DFT results

Crystal	Functional	Remark	Result
MgPd (100) (Pm-3m)/Bi₁₂SiO₂₀ (100) (I23) interface	r²SCAN+rVV10 with HSE06 band edges	this method failed a lab check: a barrier's change between two metals on one substrate	hole barrier 2.77 eV
a-SiO₂/largely crystalline HfO₂ with a mixed LaO_x–ZrO_x layer (50% La, 50% Zr, dose 3.6×10¹⁴ cations/cm²)	r²SCAN	a learned potential made the glass; this method failed its lab check	threshold shift -0.257 V; added thickness 1.384 Å; energy per cation from its crystalline oxide -0.177 eV